Computed values

With DFT (r2SCAN), we obtain for a Zn atom (bonded to 4 O; 2.98 Å from the defect) at an O vacancy (charge +2; the missing O was bonded to 2 Ga and 1 Zn; nearest metals Ga at 2.1 Å, Zn at 2.2 Å, Ga at 2.6 Å, Zn at 3.0 Å and In at 3.2 Å) in amorphous InGaZnO₄ (a-InGaZnO₄) (remark: not checked against measurements; a learned potential made the glass; without the cell's charged background, about 0.2 eV higher per unit of positive charge; with the core hole its sign may differ) a Zn 1s BE shift (initial state only) vs. mean Zn BE of the defect-free film of 0.30 eV and a Zn 1s binding energy shift without final-state effects, relative to the same atom in the absence of the defect of 0.10 eV.